According to PET-MAD-S 1.6 (machine-learned potential), LiSrMgSiN3 (space group C2/m) has a Debye characteristic temperature from elastic data of 649.6 K.
According to DFT (r2SCAN), AgSi2As3 (space group Cc) has a Debye characteristic temperature from elastic data of 318.2 K.
According to PET-MAD-S 1.6 (machine-learned potential), Ag5AuSn4Sb4 (space group P-1) has a Debye characteristic temperature from elastic data of 158.4 K.
According to DFT (r2SCAN), Sc6GeS5 (space group C2/m) has a Debye characteristic temperature from elastic data of 504.6 K.
At the rigid-ion Morse (force field) level, Ba3Sr3TiO8 (space group C2/m) shows a Debye characteristic temperature from elastic data of 338.1 K.
At the DFT-PBEsol level, Hf2ZrIrAu2Al3 (space group Amm2) shows a Debye characteristic temperature from elastic data of 320.8 K.
At the DFT-PBEsol level, Cu2InAlS4 (space group I-42m) shows a Debye characteristic temperature from elastic data of 331.2 K.
At the DFT-PBEsol level, Y6CoCu5 (space group Immm) shows a Debye characteristic temperature from elastic data of 297.2 K.
According to PET-OMat-S (machine-learned potential), GaB4As5 (space group Imm2) has a Debye characteristic temperature from elastic data of 540.6 K.
At the DFT-PBEsol level, Pb3CdSnTe5 (space group Cm) (remark: doubtful: it relaxed to a cell whose proportions differ from the given one's by over 8%) shows a Debye characteristic temperature from elastic data of 170.4 K.
According to DFT (r2SCAN), NaRaAgAs2 (space group F222) has a Debye characteristic temperature from elastic data of 225.2 K.
According to PET-MAD-S 1.6+D3(BJ) (machine-learned potential), In2TeS (space group Pmn2_1) has a Debye characteristic temperature from elastic data of 195.1 K.